DFT results

clean Cu(111) vs. β-Si₃N₄(0001) bearing 6.0 OH/nm² and 6.0 NH/nm², initial uptake of dichlorobis(cyclopentadienyl)hafnium with no inhibitor, precursor at 10 Pa by transition-state theory on r2SCAN+rVV10 (no better than guessing on published processes) (remark: this method missed its lab check on sticking probabilities; first steps on ideal surfaces, not a film's selectivity; the limits are for a further step that takes 1 s or no time; the slab has a lower form; this approach missed its lab check on selectivity; uptake on Cu(111) may be too high; uptake on hydroxylated Si3N4 may be too low) => lower limit of log10 of the uptake rate on Cu(111) over that on hydroxylated Si3N4 (150 °C) 3.0, lower limit of log10 of the uptake rate on Cu(111) over that on hydroxylated Si3N4 (250 °C) 0.5, lower limit of log10 of the uptake rate on Cu(111) over that on hydroxylated Si3N4 (350 °C) 0.4, upper limit of log10 of the uptake rate on Cu(111) over that on hydroxylated Si3N4 (150 °C) 6.1, upper limit of log10 of the uptake rate on Cu(111) over that on hydroxylated Si3N4 (250 °C) 5.9, upper limit of log10 of the uptake rate on Cu(111) over that on hydroxylated Si3N4 (350 °C) 5.5